Task: estimate the DFT-PBEsol result for Na6B2Se5S (P1, triclinic).
Answer: E_mix (ref. Na3BS3 and Na3BSe3, both C2/c) 0.886 meV atom⁻¹